[MACE-MPA-0 (machine-learned potential)] In6P2As3Sb in P1, substitutional Si impurity at the P site (site 1 of 2), 1 in every 4 substituted: ΔE_sub = 1.00 eV
[MS-PBEl] IrPd3Al4 in R3, Pt substituting for Ir, 1 in 4 (remark: doubtful: it includes the strain energy of another functional's geometry): ΔE_sub = -0.76 eV
[GGA-PBEsol] NaSnF2Cl in P21/m: theoretical direct gap Eg,dir = 3.592 eV
[GGA-PBEsol] BaAuZnIn in R3m, (11-20) facet, 4.5 Å thick film: workfunction = 3.45 eV